## InGaZnO4 (amorphous), O atom (bonded to 1 In and 2 Ga; 3.02 Å from the defect) (the higher in shift of 2 such) at interstitial H (charge +1; as a hydroxyl; nearest metals Ga at 2.5 Å, Ga at 2.6 Å, In at 2.6 Å, Ga at 2.9 Å and Zn at 3.1 Å)
r2SCAN meta-GGA results
remark: not checked against measurements; a learned potential made the glass; without the cell's charged background, about 0.2 eV higher per unit of positive charge; with the core hole its sign may differ
initial-state O 1s binding-energy shift (relative to its element's mean in the defect-free film): 0.08 eV
initial-state O 1s binding-energy shift (relative to the same atom without the defect): 0.32 eV